formula, system, functional, remark, result
hydroxylated α-Al2O3(0001) with a bridging OH density of 15.3 nm⁻², "band of the antisymmetric C-H stretch of CH3 bonded to Si (4 modes per cell) at the reacting site after the step O-H* + SiMe2(NMe2)2 → O-SiMe2(NMe2)* + HNMe2, slab model with a cell area of 1.4 nm²", DFT-PBEsol, the product may have lower forms, d_avg of the bonds involved in the stretching mode 1.104 Å
a-In-Ga-O (cation ratio In:Ga = 3:1), "Ga atom (with a share of the trapped electrons; neighbours O at 1.91, 1.94 and 2.02 Å; nearest metal In at 2.91 Å; 1.58 Å from the defect) at an O vacancy (charge 0; the missing O was bonded to 2 In and 1 Ga; nearest metals Ga at 1.6 Å, In at 2.2 Å, In at 2.6 Å, Ga at 3.0 Å and In at 3.6 Å)", r²SCAN ΔSCF, not checked against measurements; a learned potential made the glass, ΔBE(Ga 2p) relative to the Ga mean in the defect-free film -0.36 eV